First-principles data

| crystal | system | theory | remark | XPS chemical shift of Zr 3d5/2 from the substrate component [eV] | ΔBE_final(Zr 3d5/2) vs. substrate peak [eV] |
|---|---|---|---|---|---|
| pristine monoclinic ZrO₂(-111) | surface Zr atom (bonded to 6 O and H, and to Si of the adsorbate; 1.3 Å below the adsorbate-free surface's top heavy atom) beside reacted Si2H6 (split into SiH3 (on O) and SiH3 (on Zr)), at a coverage of 0.75/nm² | r2SCAN ΔSCF on r2SCAN+rVV10 geometries | its lab check passed, but had no case like this; other products may be lower; less sure, as electrons probably drifted into a level that the hole pulls down; less sure for a transition metal in a compound | -0.02 | -0.07 |